Computed values

We ran DFT-r2SCAN on K migration by the vacancy mechanism in MoC (P-6m2) (on Mo's site, paired with a vacancy of Mo) (remark: this method missed its lab check) and found that its activation energy of diffusion at a fixed vacancy concentration is 1.45 eV. When vacancy-mediated vanadium diffusion in cubic IrAl (Pm-3m, no. 221) (Ir-site substitutional–vacancy pair, vacancy also on the Ir site) is calculated with RPBE on r2SCAN geometries (remark: the same calculation in r2SCAN missed its lab check; an upper bound), the activation energy of diffusion at a fixed vacancy concentration is 4.46 eV. When Os migration by the vacancy mechanism in Ta2AlC (P63/mmc) (on Al's site, paired with a vacancy of Al) is calculated with DFT-r2SCAN (remark: this method missed its lab check), the activation energy of diffusion at a fixed vacancy concentration is 1.12 eV. We ran PBEsol on r2SCAN geometries on Mo migration by the vacancy mechanism in RhSi (Pnma) (on Rh's site, paired with a vacancy of Rh, axes b < a < c) (remark: the same calculation in r2SCAN missed its lab check; an upper bound) and found that its activation energy of diffusion at a fixed vacancy concentration is 2.57 eV. We ran optB86b-vdW on r2SCAN geometries on vacancy-mediated yttrium diffusion in tetragonal WSi2 (I4/mmm, no. 139) (W-site substitutional–vacancy pair, vacancy also on the W site) (remark: the same calculation in r2SCAN missed its lab check; may not be converged with the cell's size; an upper bound) and found that its activation energy of diffusion at a fixed vacancy concentration is 5.51 eV. We ran PBEsol on r2SCAN geometries on vacancy-mediated iron diffusion in cubic OsAl (Pm-3m, no. 221) (Al-site substitutional–vacancy pair, vacancy also on the Al site) (remark: the same calculation in r2SCAN missed its lab check) and found that its activation energy of diffusion at a fixed vacancy concentration is 4.27 eV. When vacancy-mediated tin diffusion in trigonal V2N (P-31m, no. 162) (V-site substitutional–vacancy pair, vacancy also on the V site) is calculated with RPBE on r2SCAN geometries (remark: the same calculation in r2SCAN missed its lab check), the activation energy of diffusion at a fixed vacancy concentration is 2.11 eV. We ran DFT-r2SCAN on vacancy-mediated cadmium diffusion in hexagonal Ti2AlN (P63/mmc, no. 194) (Al-site substitutional–vacancy pair, vacancy also on the Al site) (remark: this method missed its lab check) and found that its activation energy of diffusion at a fixed vacancy concentration is 0.69 eV.